First-principles data

Q: What does DFT-HSE06 give for the Na-Y pair (NaCa–YCa) in fluorite CaF2 (in its lowest form at each charge) (remark: the supercell may bias an open shell's anisotropy; not checked against measurements)?
A: The lowest (most negative or least positive) strain derivative of the formation energy among defect orientations, (001) biaxial tension, charge state +1, Fermi level at the valence band maximum is -64 meV/%, the upper bound over defect orientations of the formation energy change per unit tensile biaxial strain in the (001) plane, charge +1, Fermi level at VBM is 5 meV/%, the dE_f/dε for uniaxial stress ∥ [110] (ε > 0 in tension, q = +1, E_F = E_VBM, min. over orientations) is -21 meV/% and the max. dE_f/dε over orientations (uniaxial stress ∥ [110], tensile ε > 0, q = +1, E_F = E_VBM) is 1 meV/%.

Q: What does DFT-HSE06 give for the Ca-F pair (CaY–FO) in cubic Y2O3 (Ia-3, No. 206) (in its lowest form at each charge) (remark: the supercell may bias an open shell's anisotropy; not checked against measurements)?
A: The lowest (most negative or least positive) strain derivative of the formation energy among defect orientations, (001) biaxial tension, charge state +1, Fermi level at the valence band maximum is -60 meV/%, the upper bound over defect orientations of the formation energy change per unit tensile biaxial strain in the (001) plane, charge +1, Fermi level at VBM is -24 meV/%, the dE_f/dε for uniaxial stress ∥ [110] (ε > 0 in tension, q = +1, E_F = E_VBM, min. over orientations) is -27 meV/% and the max. dE_f/dε over orientations (uniaxial stress ∥ [110], tensile ε > 0, q = +1, E_F = E_VBM) is -6 meV/%.

Task: estimate the DFT-HSE06 result for the Zr-F pair (Zr_Si–F_i) in quartz (SiO2) (P3_221, No. 154) (in its lowest form at each charge) (remark: the supercell may bias an open shell's anisotropy; not checked against measurements).
Answer: slope of the defect formation energy versus biaxial strain in the (001) plane (tensile positive) for charge state 0 -87 meV/%, strain derivative of the defect formation energy for uniaxial stress along [100] (tensile strain positive), charge state 0, minimum over defect orientations -72 meV/% and highest slope of formation energy vs. tensile strain among defect orientations, uniaxial stress along [100], charge 0 -13 meV/%

Q: What does DFT-HSE06 give for C on N's site next to a vacancy of N in Si2N2O (Cmc21) (in its lowest form at each charge) (remark: the supercell may bias an open shell's anisotropy; not checked against measurements)?
A: The dE_f/dε_∥ ((001) biaxial strain, tension positive, charge state -1, E_F = E_VBM) is 108 meV/% and the dE^f/dε under [100] uniaxial tension, charge state -1, E_F = E_V is -4 meV/%.

Task: estimate the DD-r2SCAN result for Al-site Cr (CrAl) in rhombohedral perovskite LaAlO3 (in its lowest form at each charge) (remark: rough, as the host's stress is far from linear; the supercell may bias an open shell's anisotropy; not checked against measurements).
Answer: dE_f/dε_∥ ((001) biaxial strain, tension positive, charge state +2, E_F = E_VBM) -25 meV/%, dE_f/dε for uniaxial stress ∥ [100] (ε > 0 in tension, q = +2, E_F = E_VBM, min. over orientations) -16 meV/% and max. dE_f/dε over orientations (uniaxial stress ∥ [100], tensile ε > 0, q = +2, E_F = E_VBM) 1 meV/%

Task: estimate the DFT-HSE06 result for the C-C pair (CSi–CSi) in beta-Si3N4 (in its lowest form at each charge) (remark: the supercell may bias an open shell's anisotropy; not checked against measurements).
Answer: dE_f/dε_∥ ((001) biaxial strain, tension positive, charge state +1, E_F = E_VBM) 192 meV/%, dE_f/dε for uniaxial stress ∥ [100] (ε > 0 in tension, q = +1, E_F = E_VBM, min. over orientations) -51 meV/% and max. dE_f/dε over orientations (uniaxial stress ∥ [100], tensile ε > 0, q = +1, E_F = E_VBM) 168 meV/%

Task: estimate the DD-r2SCAN result for the F-Sc pair (FO–ScMg) in MgO (in its lowest form at each charge) (remark: the supercell may bias an open shell's anisotropy; not checked against measurements).
Answer: lowest (most negative or least positive) strain derivative of the formation energy among defect orientations, (001) biaxial tension, charge state +1, Fermi level at the valence band maximum -145 meV/%, upper bound over defect orientations of the formation energy change per unit tensile biaxial strain in the (001) plane, charge +1, Fermi level at VBM -99 meV/%, dE_f/dε for uniaxial stress ∥ [110] (ε > 0 in tension, q = +1, E_F = E_VBM, min. over orientations) -68 meV/% and max. dE_f/dε over orientations (uniaxial stress ∥ [110], tensile ε > 0, q = +1, E_F = E_VBM) -47 meV/%

Q: What does DFT-r2SCAN give for Mg on Hf's site next to Ta on Hf's site in monoclinic HfO2 (P21/c) (in its lowest form at each charge) (remark: the pair may not be bound; the supercell may bias an open shell's anisotropy; not checked against measurements)?
A: The dE_f/dε_∥ ((001) biaxial strain, tension positive, charge state -3, E_F = E_VBM) is -77 meV/% and the dE^f/dε under [100] uniaxial tension, charge state -3, E_F = E_V is -147 meV/%.

Q: What does DFT-HSE06 give for the Hf-N pair (HfLa–NO) in hexagonal La2O3 (P-3m1, No. 164) (in its lowest form at each charge) (remark: the supercell may bias an open shell's anisotropy; not checked against measurements)?
A: The dE_f/dε_∥ ((001) biaxial strain, tension positive, charge state +3, E_F = E_VBM) is -17 meV/%, the dE_f/dε for uniaxial stress ∥ [100] (ε > 0 in tension, q = +3, E_F = E_VBM, min. over orientations) is -20 meV/% and the max. dE_f/dε over orientations (uniaxial stress ∥ [100], tensile ε > 0, q = +3, E_F = E_VBM) is 9 meV/%.

Q: What does DD-r2SCAN give for the Nb-vacancy pair (NbZr–VZr) in monoclinic ZrO2 (in its lowest form at each charge) (remark: the supercell may bias an open shell's anisotropy; not checked against measurements)?
A: The dE_f/dε_∥ ((001) biaxial strain, tension positive, charge state -4, E_F = E_VBM) is -248 meV/% and the dE^f/dε under [100] uniaxial tension, charge state -4, E_F = E_V is -193 meV/%.